Within optB88-vdW//rev-vdW-DF2, Al(CH3O)(CH3)* splitting into Al(CH3)* and CH3O* on the (110) facet of D0₂₃-ZrAl3, Al-terminated (remark: this method puts whole depositions too far uphill) is found to have a reaction energy for separately adsorbed reactants and products of 0.21 eV. the reaction Hf(N(CH3)2)3Cp(NH)* + H* → Hf(N(CH3)2)2Cp(NH)* + HN(CH3)2* on Hf/N-terminated HfN(100) was studied in RPBE//rev-vdW-DF2 (remark: this method puts whole depositions too far uphill), where its reaction energy for separately adsorbed reactants and products equals -0.19 eV. the SiHI2–H bond-breaking step SiH2I2* → SiHI2* + H* on Si-terminated NiSi2(111) with 1.7 PF3 nm⁻² preadsorbed (1.15 nm² cell) was studied in RPBE//rev-vdW-DF2 (remark: not checked against measurements; an adsorbed state may be short-lived), where its reaction energy for separately adsorbed reactants and products equals -0.91 eV. the reaction cyclo[C(CH3)(SiI2)CHCHCHCH]* → cyclo[C(CH3)(SiI)CHCHCHCH]* + I* on Sc/Si-terminated ScSi(010) (axes c < a < b) was studied in r2SCAN+rVV10//rev-vdW-DF2 (remark: not checked against measurements; a pose with a barely broken bond is lower), where its reaction energy for separately adsorbed reactants and products equals -0.78 eV. the step in which adsorbed Al(CH3)2 and adsorbed NiCl2 react to give adsorbed Al(CH3)2Cl and adsorbed NiCl on Al-terminated Ni2Al3(10-11) was studied in RPBE//rev-vdW-DF2 (remark: this method puts whole depositions too far uphill), where its reaction energy for separately adsorbed reactants and products equals -0.15 eV. Within optB88-vdW//rev-vdW-DF2, the reaction Ni(EtCp)2* → Ni(EtCp)* + (EtCp)* on Ni/Si-terminated NiSi(111) precovered with 1.3 (EtCp) per nm² (1.54 nm² cell) (remark: this method puts whole depositions too far uphill) is found to have a reaction energy for separately adsorbed reactants and products of -2.36 eV. Within r2SCAN+rVV10//rev-vdW-DF2, the reaction SiH3CH3* → SiH2CH3* + H* on Ni-terminated δ-Ni2Si(100) (axes b < a < c) precovered with 7.6 CH3 per nm² (1.05 nm² cell) (remark: not checked against measurements; the surface itself rearranges; the layer rearranges into a higher form than its reference, and a lower one may exist; the search may have missed a lower arrangement of the layer) is found to have a reaction energy for separately adsorbed reactants and products of 0.07 eV. bond cleavage in adsorbed SiI2 yielding SiI* + I* on the Mo/Si termination of tetragonal MoSi2(110) was studied in RPBE//rev-vdW-DF2 (remark: not checked against measurements), where its reaction energy for separately adsorbed reactants and products equals -0.38 eV. Within ωB97M-V//r2SCAN+rVV10, the ligand transfer Cl* + Ga(CH3)3 → CH3* + GaCl(CH3)2, which hands CH3 to a top Cu atom (originally bonded to 3 Cl) on (110) facet of CuCl (1.60 nm² cell) (remark: not checked against measurements; other bonds change too; the product has a lower form; the whole slab distorted, so it may not be the real surface) is found to have a reaction energy at infinite separation of both reactants and products of 1.32 eV and a ΔE_des of the gaseous product of 1.36 eV. Within r2SCAN+rVV10//rev-vdW-DF2, the splitting of surface-bound HI into hydrogen and iodine adatoms on the (110) face of molybdenum precovered with 6.2 bromine atoms per square nanometer (1.12 nm² cell) (remark: not checked against measurements) is found to have a reaction energy for separately adsorbed reactants and products of -2.43 eV. Within optB88-vdW//rev-vdW-DF2, the reaction IrCp(CO)2* + O* → IrCp(CO)* + CO2* on Ir(100) (remark: this method puts whole depositions too far uphill; an adsorbate's ring lies on the surface, and has nearly left its metal) is found to have a reaction energy for separately adsorbed reactants and products of 0.50 eV. Within r2SCAN+rVV10//rev-vdW-DF2, the decomposition of N2O* to NO* + N* over Rh(111) in the presence of coadsorbed cyclopentadienyl (Cp) at 1.9 nm⁻² (1.57 nm² cell) (remark: not checked against measurements; the slab's lower magnetic state isn't used) is found to have a reaction energy for separately adsorbed reactants and products of -1.97 eV. The etch step (*Si)2(*SiH)Si• + SF4(g) → (*Si)2(*SiH)SiF + SF3(g) (the dangling bond taking F from SF4) on Si(100)-(2×1), with one H on each dimer atom (1.18 nm² cell) was studied in HSE06-D3(BJ)//r2SCAN+rVV10 with a ωB97M-V cluster correction (remark: not checked against measurements; a structure isn't fully relaxed), where its energy of reaction for infinitely separated reactants and products equals -1.73 eV. Within RPBE//rev-vdW-DF2, the reaction SiF* + H* → HF* + Si* on Si-terminated ZrSi2(021) (axes c < a < b) (remark: not checked against measurements) is found to have a reaction energy for separately adsorbed reactants and products of 1.64 eV. The reaction S-S + HBr → S-Br + H-S of one molecule with one S-S bond in GeS2 with an amorphous structure (at one 2.06 Å bond picked as typical, with the attacked S bonded to 1 S and 1 Ge, and the leaving S to 1 S and 1 Ge at an angle of 102° to the bond) was studied in rev-vdW-DF2 on r2SCAN+rVV10 geometries (remark: the same calculation in r2SCAN+rVV10 missed its lab check on reaction energies; a learned potential made the glass), where its energy of reaction from the separated gas molecule and glass, negative when energetically favored equals 0.15 eV. Within HSE06-D3(BJ)//r2SCAN+rVV10, the etch step (*N)2Si(OH)2 + H2O(g) + H2O(g) → (*N)Si(OH)3 + *NH + H2O(g) (H2O breaking the Si-N back bond, with a second H2O as the proton's relay; once the site has reacted with 1 H2O; the site also has a dative bond to *NH2) on β-Si3N4(0001) with a mixed termination of 6.0 NH2 nm⁻² and 6.0 NH nm⁻² (1.50 nm² cell) (remark: not checked against measurements; includes the relief of any strain from the step before; other bonds change too) is found to have an energy of reaction for infinitely separated reactants and products of -0.99 eV and a reaction energy ΔEr (free reactants to adsorbed products, desorption excluded) of -1.71 eV. the reaction Al(Me-amd)* → Al* + Me-amd* on Al-terminated NiAl(100) (Me-amd: N,N'-dimethylacetamidinate) was studied in optB88-vdW//rev-vdW-DF2 (remark: this method puts whole depositions too far uphill), where its reaction energy for separately adsorbed reactants and products equals -0.45 eV. The reaction Se-Se + HCl → Se-Cl + H-Se of one molecule with one Se-Se bond in amorphous As2Se3 (mean over 2 typical bonds) was studied in r2SCAN+rVV10 (remark: this method missed its lab check on reaction energies; a learned potential made the glass; many such bonds gave no path; includes a settling of the glass itself; at some sites it includes a settling of the glass itself), where its energy of reaction from the separated gas molecule and glass, negative when energetically favored equals 0.63 eV. Within rev-vdW-DF2//r2SCAN+rVV10, the etch step *RuF2 + *F → RuF3(g) (the Ru is an adatom, and takes F from the terrace) on Ru(10-10) with 4.4×10¹⁴ F/cm² on its terrace (0.92 nm² cell) (remark: not checked against measurements; its electronic state is in doubt; r2SCAN+rVV10's magnetism here may be an artefact) is found to have a reaction energy with the adsorbed products as the final state of 0.04 eV. Within HSE06-D3(BJ)//r2SCAN+rVV10, the etch step HBr(g) → Br (on 1 Al) + H (on 1 O), with the surface's O-Al and O-Al parted (HBr splitting its H-Br bond, starting over Al and O) on amorphous Al2O3 slab carrying 7.2 F atoms per nm² of surface (1.11 nm² cell) (remark: not checked against measurements; a surface atom is also pulled from its site; one patch of a glass that a learned potential made; the surface is metastable, as it has a lower form) is found to have a relative energy of the product (separated reactants = 0) of -1.18 eV. Within rev-vdW-DF2, the surface reaction Si2H6* → SiH3SiH2* + H* over IrSi(011), Si-terminated, axes b < a < c, with a preadsorbed F density of 5.1 per nm² (1.57 nm² cell) (remark: not checked against measurements; an adsorbed state may be short-lived; it may split as it lands; a bond is so stretched that an adsorbate may be little more than its pieces) is found to have a reaction energy for separately adsorbed reactants and products of -1.82 eV. The reaction Al-N + HCl → Al-Cl + H-N of one molecule with one Al-N bond in Al3O3N with an amorphous structure (mean over 3 typical bonds) was studied in r2SCAN on r2SCAN+rVV10 geometries (remark: the same calculation in r2SCAN+rVV10 missed its lab check on reaction energies; a learned potential made the glass; the search is unsure in glasses with a metal; many such bonds gave no path; at some sites the attacked bond doesn't fully break; at some sites it includes a lasting rearrangement of the glass), where its energy of reaction from the separated gas molecule and glass, negative when energetically favored equals 2.35 eV. Within r2SCAN+rVV10, the reaction Hf-O + HBr → Hf-Br + H-O of one molecule with one Hf-O bond in Hf2Si2O5N2 with an amorphous structure (at one 2.24 Å bond picked for a low product, with the attacked Hf bonded to 6 O, and the leaving O to 1 Si and 2 Hf at angles of 98° and 142° to the bond) (remark: this method missed its lab check on reaction energies; a learned potential made the glass; other bonds change too; the search is unsure in glasses with a metal; the molecule splits at another bond first) is found to have an energy of reaction from the separated gas molecule and glass, negative when energetically favored of -1.25 eV. Within RPBE//r2SCAN+rVV10, the reaction Cl* + SiH3* → SiH3Cl (ligand's removal by a reducing agent's fragment; following SiH3Cl → SiH3* + Cl*; the grafted Si is bonded to three W of the surface) on clean tungsten (110) surface (1.13 nm² cell) (remark: not checked against measurements) is found to have a ΔE_rxn (separated products) of 2.58 eV.